PET-OMat-S (machine-learned potential) run on BeHg3Te2S2 [No. 38] (remark: doubtful: the cell and its end members may not have kept one structure) finished: alloy formation enthalpy from the Amm2 parent compounds BeHg3Te4 and BeHg3S4 = 47.34 meV per atom